Computed values

BeZnMg6S8 (Amm2) / DFT-LDA (remark: doubtful: it includes the strain energy of another functional's geometry) / energy of mixing from BeMg3S4 and ZnMg3S4 in the I-42m structure: 3.678 meV/atom